With r2SCAN meta-GGA, we obtain for tetragonal GeO4Ti (P-42_1m) an E_form of -2.6 eV per atom.